Formula	Symmetry	System	Functional	Shortest Cl-Ag interatomic distance [Å]	Separation of the chlorine atom from the closest ideal Cl-neighboring silver lattice site [Å]	Site-to-site distance d for the Cl jump [Å]
Ag	No. 225	Cl diffusing interstitially, at the highest saddle for diffusion in three dimensions, Cl next to 4 Ag	DFT-r2SCAN	2.36	1.70	1.77